{"formula": "1T-HfS₂", "sg": "P3̄m1, #164", "case": "Nb atom occupying a Hf lattice site (Nb(Hf))", "xc": "hybrid DFT (HSE06)", "distance from the Nb atom to its nearest neighbour, S (charge +1) [Å]": 2.46, "displacement of the Nb atom from the lattice site (charge +1) [Å]": 0.02, "distance from the Nb atom to its nearest neighbour, S (charge 0) [Å]": 2.46, "displacement of the Nb atom from the lattice site (charge 0) [Å]": 0.01, "distance from the Nb atom to its nearest neighbour, S (charge -1) [Å]": 2.53, "displacement of the Nb atom from the lattice site (charge -1) [Å]": 0.00}